tychite (Na6Mg2(CO3)4(SO4))
functional: r2SCAN
C–O nearest-neighbor distance: 1.29 angstrom
S–O nearest-neighbor distance: 1.49 angstrom
Mg–O nearest-neighbor distance: 2.08 angstrom
Na–O nearest-neighbor distance: 2.37 angstrom

CaZn2(BO3)2 (space group P-3)
functional: r2SCAN+rVV10
B–O nearest-neighbor distance: 1.37 angstrom
Zn–O nearest-neighbor distance: 1.89 angstrom
Ca–O nearest-neighbor distance: 2.34 angstrom